Simulation summary

Task: estimate the r²SCAN result for BeMgS2 (Cm, no. 8) (remark: signs depend on the cell's orientation).
Answer: SHG coefficient d11 1.76 pm/V, SHG coefficient d13 -1.44 pm/V, SHG coefficient d31 1.11 pm/V, SHG coefficient d33 1.08 pm/V, SHG coefficient d32 -0.73 pm/V and SHG coefficient d12 -0.63 pm/V

Q: What does r²SCAN give for Cd5OS4 (I-4m2, no. 119) (remark: signs depend on the cell's orientation)?
A: The SHG coefficient d31 is -2.61 pm/V.

Task: estimate the r²SCAN result for ordered MgTe0.75S0.25 (Pmm2, no. 25) (remark: signs depend on the cell's orientation).
Answer: SHG coefficient d31 7.19 pm/V, SHG coefficient d32 -6.59 pm/V and SHG coefficient d33 0.20 pm/V

Task: estimate the r²SCAN result for chalcopyrite BeGeN2 (remark: signs depend on the cell's orientation).
Answer: SHG coefficient d14 3.97 pm/V

Task: estimate the r²SCAN result for zinc chloroborate boracite (remark: signs depend on the cell's orientation).
Answer: SHG coefficient d22 -0.84 pm/V, SHG coefficient d33 0.44 pm/V and SHG coefficient d31 0.25 pm/V

Q: What does r²SCAN give for Ca2Bi10O17 (P1) (remark: signs depend on the cell's orientation)?
A: The SHG coefficient d13 is -0.59 pm/V, the SHG coefficient d14 is -0.53 pm/V, the SHG coefficient d31 is -0.41 pm/V and the SHG coefficient d23 is 0.33 pm/V.

Q: What does r²SCAN give for ordered Cd0.5Zn0.5Te0.5Se0.5 (I2_12_12_1, no. 24) (remark: signs depend on the cell's orientation)?
A: The SHG coefficient d14 is -41.8 pm/V.

Task: estimate the r²SCAN result for wurtsalt ZrZnN2 (P3m1, no. 156) (remark: signs depend on the cell's orientation).
Answer: SHG coefficient d22 -11.2 pm/V, SHG coefficient d33 9.32 pm/V and SHG coefficient d31 5.70 pm/V

Task: estimate the r²SCAN result for aluminium monoselenide (P-6m2, no. 187) (remark: signs depend on the cell's orientation).
Answer: SHG coefficient d22 -15.2 pm/V

Task: estimate the r²SCAN result for barium trisulfide (P2_12_12, no. 18) (remark: signs depend on the cell's orientation).
Answer: SHG coefficient d14 2.50 pm/V

Task: estimate the r²SCAN result for Cu2ZnSiSe4 (Pmn21) (remark: signs depend on the cell's orientation).
Answer: SHG coefficient d33 43.1 pm/V, SHG coefficient d32 -10.4 pm/V and SHG coefficient d31 -2.08 pm/V

Task: estimate the r²SCAN result for CsCN7 (P212121) (remark: signs depend on the cell's orientation).
Answer: SHG coefficient d14 -0.76 pm/V

Q: What does r²SCAN give for Ga2SrSb2O7 (R32, no. 155) (remark: signs depend on the cell's orientation)?
A: The SHG coefficient d11 is -2.97 pm/V.

Q: What does r²SCAN give for CuGeON (Pmc2_1, no. 26) (remark: signs depend on the cell's orientation)?
A: The SHG coefficient d33 is 8.19 pm/V, the SHG coefficient d32 is -3.83 pm/V and the SHG coefficient d31 is -2.48 pm/V.

Task: estimate the r²SCAN result for PtSi3P2 (P1) (remark: signs depend on the cell's orientation).
Answer: SHG coefficient d31 6.77 pm/V, SHG coefficient d22 5.03 pm/V, SHG coefficient d13 -2.17 pm/V and SHG coefficient d23 -2.12 pm/V

Q: What does r²SCAN give for ordered ZnSn0.5Ge0.5P2 (I-4, no. 82) (remark: signs depend on the cell's orientation)?
A: The SHG coefficient d14 is -81.6 pm/V and the SHG coefficient d31 is -12.5 pm/V.

Q: What does r²SCAN give for CuNd3SiS7 (P6_3, no. 173) (remark: signs depend on the cell's orientation)?
A: The SHG coefficient d33 is 2.06 pm/V and the SHG coefficient d31 is 0.28 pm/V.

Task: estimate the r²SCAN result for BeAg2SiS4 (I-4, no. 82) (remark: signs depend on the cell's orientation).
Answer: SHG coefficient d14 8.68 pm/V and SHG coefficient d31 3.26 pm/V

Task: estimate the r²SCAN result for ordered Mg0.5Hg0.5S (P-4m2, no. 115) (remark: signs depend on the cell's orientation).
Answer: SHG coefficient d31 -18.1 pm/V

Task: estimate the r²SCAN result for ordered Ba0.5Sr0.5Al2O4 (Imm2, no. 44) (remark: signs depend on the cell's orientation).
Answer: SHG coefficient d33 -0.70 pm/V, SHG coefficient d32 0.60 pm/V and SHG coefficient d31 0.45 pm/V

Q: What does r²SCAN give for CuBO2 (I-42d, no. 122) (remark: signs depend on the cell's orientation)?
A: The SHG coefficient d14 is -1.97 pm/V.

Task: estimate the r²SCAN result for hexagonal barium aluminum oxide (P6_3, no. 173) (remark: signs depend on the cell's orientation).
Answer: SHG coefficient d33 -0.02 pm/V and SHG coefficient d31 0.00 pm/V

Task: estimate the r²SCAN result for tungsten(IV) selenide (P-6m2, no. 187) (remark: signs depend on the cell's orientation).
Answer: SHG coefficient d22 9.93 pm/V

Q: What does r²SCAN give for SrCaLaBiO6 (Pc) (remark: signs depend on the cell's orientation)?
A: The SHG coefficient d32 is 2.06 pm/V, the SHG coefficient d31 is -1.49 pm/V, the SHG coefficient d12 is 1.17 pm/V, the SHG coefficient d11 is -1.15 pm/V, the SHG coefficient d13 is 0.43 pm/V and the SHG coefficient d33 is -0.37 pm/V.

Q: What does r²SCAN give for Ag2GeSeS2 (Cmc2_1, no. 36) (remark: signs depend on the cell's orientation)?
A: The SHG coefficient d33 is 63.0 pm/V, the SHG coefficient d31 is -38.3 pm/V and the SHG coefficient d32 is -34.0 pm/V.

Q: What does r²SCAN give for AgCaSb (P6_3mc, no. 186) (remark: signs depend on the cell's orientation)?
A: The SHG coefficient d33 is -117 pm/V and the SHG coefficient d31 is 66.0 pm/V.

Task: estimate the r²SCAN result for Zn4Te3Se (P-43m) (remark: signs depend on the cell's orientation).
Answer: SHG coefficient d14 -43.7 pm/V

Q: What does r²SCAN give for AgC12N2H8Cl (C2, no. 5) (remark: signs depend on the cell's orientation)?
A: The SHG coefficient d22 is 4.06 pm/V, the SHG coefficient d16 is -3.50 pm/V, the SHG coefficient d14 is 0.76 pm/V and the SHG coefficient d23 is -0.56 pm/V.

Q: What does r²SCAN give for Ti3TeO8 (P1) (remark: signs depend on the cell's orientation)?
A: The SHG coefficient d22 is -5.29 pm/V, the SHG coefficient d32 is 3.13 pm/V, the SHG coefficient d13 is 2.88 pm/V, the SHG coefficient d23 is 2.51 pm/V, the SHG coefficient d31 is -2.34 pm/V and the SHG coefficient d14 is 0.95 pm/V.

Task: estimate the r²SCAN result for ZnGeSe2 (P3m1, no. 156) (remark: signs depend on the cell's orientation).
Answer: SHG coefficient d33 -95.5 pm/V, SHG coefficient d31 -61.4 pm/V and SHG coefficient d22 58.4 pm/V

Q: What does r²SCAN give for potassium nickel(IV) periodate (P312, no. 149) (remark: signs depend on the cell's orientation)?
A: The SHG coefficient d22 is 12.4 pm/V.

Task: estimate the r²SCAN result for Al2BaGeS6 (P1, no. 1) (remark: signs depend on the cell's orientation).
Answer: SHG coefficient d32 -3.87 pm/V, SHG coefficient d33 -3.80 pm/V, SHG coefficient d13 3.07 pm/V and SHG coefficient d14 3.04 pm/V